DFT results

crystal	space group	system	lab value	method	remark	result
Y3InN	Pm-3m	-	-	MACE-MPA-0 (machine-learned potential)	-	formation energy -1.0 eV/atom
rhombohedral BiScO3 (bismuth scandium oxide)	R3c, no. 161	-	-	hybrid DFT (HSE06)	-	highest zone-centre vibration of the computed cell 680.3 cm⁻¹
tetragonal NaMg2AlTe4	I-42m, no. 121	-	-	HSE12s	-	calculated band gap 3.1 eV
trigonal Al4AsP3	P3m1, no. 156	-	-	DFT-LDA	-	electron effective mass 0.33 m_e
tetragonal Cr2Ga	I4/mmm, no. 139	-	-	PET-OMat-S (machine-learned potential)	-	elastic constant C44 93.97 GPa; Poisson's ratio (Hill average) 0.230; longitudinal speed of sound in a polycrystal 5.685 km/s; transverse speed of sound in a polycrystal 3.365 km/s; elastic Debye temperature 476.9 K
trigonal Mg5ZnTe6	P-31m, no. 162	+2% uniaxial strain along [0001]	-	DFT (PBEsol)	without LO-TO splitting	highest zone-center phonon 277 cm-1
chalcopyrite cadmium silicon diarsenide	-	-	band gap 1.55 eV (chalcopyrite, 298 K, direct)	revPBE0	-	calculated smallest direct gap 2.127 eV
monoclinic Ca2Zn2SeS3	C2, no. 5	-	-	r²SCAN+D3(BJ)	-	mean electronic relative permittivity 5.133; long-wavelength refractive index (mean over directions) 2.265
monoclinic In4SnO8	C2/m, no. 12	-	-	DFT (r2SCAN)	-	formation energy -1.8 eV/atom
Cu3Sn4	C2/m	-	-	SG4	-	formation energy -0.1 eV/atom
monoclinic ZrS2Br2	C2/m, no. 12	-	-	rVV10	-	calculated band gap 1.4 eV
monoclinic Mg2CdS3	Cc, no. 9	-	-	SCAN0	-	calculated band gap 4.6 eV
trigonal SrLaAg2As2	P-3m1, no. 164	-	-	hybrid DFT (HSE06)	-	density of states within about 0.2 eV of the Fermi level 0.316 states/eV per atom; shear modulus (Hill average) 33.59 GPa; Young's modulus (Hill average) 85.36 GPa; elastic constant C11 129.7 GPa; elastic constant C12 46.14 GPa; elastic constant C13 39.99 GPa
wurtzite boron monoarsenide	-	-	BAs (cubic, F-43m): thermal conductivity 1300 W/(m K); BAs (zincblende, F-43m): thermal conductivity 1300 W/(m K) (single crystal, 298 K, nearly defect-free)	PET-OMAD-S (machine-learned potential)	-	mean lattice thermal conductivity at 300 K 667.7 W/(m K); lattice thermal conductivity across the c axis at 300 K 685.6 W/(m K); lattice thermal conductivity along the c axis at 300 K 631.9 W/(m K); mean lattice thermal conductivity at 300 K with a single isotope of each element 732.2 W/(m K)
rhombohedral LiAuH2	R-3m, no. 166	-3% uniaxial strain along [11-20]	-	DFT (PBEsol)	-	energy relative to the unstrained cell 1.712 meV/atom; uniaxial stress, positive in tension -1.615 GPa
monoclinic BaSr2Zn3O6	C2, no. 5	at 4.5 GPa	-	BEEF-vdW	-	volume 16 Å³/atom
hexagonal LiSrP	P63/mmc, no. 194	-	-	DFT (PBEsol)	-	median energy of the optical transitions 3.436 eV
monoclinic Sr2AgAuPSb	Cm, no. 8	-	-	DFT (r2SCAN)	-	mean distance from Ag to its 3 nearest neighbours 2.648 Å; mean distance from Au to its 3 nearest neighbours 2.644 Å
t-lanthanum orthoniobate	-	-1.5% uniaxial strain along [001]	unstrained LaNbO4 (C2/c): refractive index 2.105 (at 589 nm, middle principal value)	DFT (PBEsol)	-	lowest optical phonon at the zone centre (negative if imaginary) 82.46 cm⁻¹; mean electronic relative permittivity 4.805; long-wavelength refractive index (mean over directions) 2.192; birefringence (extraordinary less ordinary index) -0.056
Ga2GeTe	I-42d	+1% biaxial strain in the (001) plane	-	optPBE-vdW	-	energy relative to the unstrained cell 1.193 meV/atom; mean in-plane stress, positive in tension 0.683 GPa
orthorhombic YNi2SiAs	Fmm2, no. 42	-	-	rMS-RPBEl	-	calculated band gap 0.0 eV
orthorhombic HgF2 (mercury difluoride)	Pnma, no. 62	+1% uniaxial strain along [100]	-	DFT (PBEsol)	-	calculated smallest direct gap 0.648 eV
cubic LiYPtSn	F-43m, no. 216	-	-	DFT (r2SCAN)	-	mean lattice thermal conductivity at 300 K 3.021 W/(m K); mean lattice thermal conductivity at 300 K with a single isotope of each element 3.050 W/(m K)
tetragonal Fe4Ni5	I4/mmm, no. 139	-	-	v2-sregTM	-	density of states within about 0.2 eV of the Fermi level 0.950 states/eV per atom; spin polarisation near the Fermi level -69.28 %; largest spin moment on one atom 2.779 μB
Zn9AlGa2	P-1	-	-	DFT (PBEsol)	-	mean distance from Ga to its 12 nearest neighbours 2.784 Å
cubic TiPH	F-43m, no. 216	-	-	hybrid DFT (HSE06)	-	density of states within about 0.2 eV of the Fermi level 0.384 states/eV per atom; mean Fermi velocity 2.271 10⁵ m/s
rhombohedral IrPdO2	R-3m, no. 166	-	-	PET-OMAD-S (machine-learned potential)	-	volume 12 Å³/atom
trigonal SrRuTeO6	P312, no. 149	at 5 GPa	-	MACE-MPA-0 (machine-learned potential)	-	volume 14 Å³/atom
Mg2LuZn4	I4/mmm	-	-	r²SCAN+rVV10+SOC	-	formation energy -0.2 eV/atom
Cu5InF8	I-4	-	-	DFT (PBEsol)	without LO-TO splitting	highest zone-center phonon 476 cm-1
MAX-phase V2GaC	-	+3% biaxial strain in the (0001) plane	-	DFT (PBEsol)	-	volume 12 Å³/atom
A-type gadolinium sesquioxide	-	-	Gd2O3 (Ia-3): band gap 5.2 eV	HISS	doubtful: the k-points may have missed a band edge, or a crossing of bands	calculated band gap 6.3 eV